{"formula": "Ba2BiBr", "sg": "R-3m", "case": "gap: own, wavelength: 2000, thickness: 500", "xc": "r2SCAN+rVV10", "theoretical absorption onset relative to the band gap [eV]": 0.13, "theoretical EP at the smallest direct gap [eV]": 0.66, "spread of the absorption onset energy E_onset between polarisations [eV]": 0.22, "abs. coeff. (2000 nm) [per μm]": 0.00, "photovoltaic efficiency limit for an absorber thickness of 500 nm [%]": 27.7, "refractive index at a wavelength of 2000 nm": 2.81}